DFT results

Q: What does DFT-r2SCAN give for niobium solute at the Σ9 (114)[11̄0] coincidence-site-lattice symmetric tilt boundary in bcc molybdenum (solute at the Mo site with the most free volume, 1 atom per 0.84 nm²) (remark: this method missed its lab check)?
A: The energy change on moving the solute from a substitutional site in bulk Mo to the segregation site is -0.55 eV.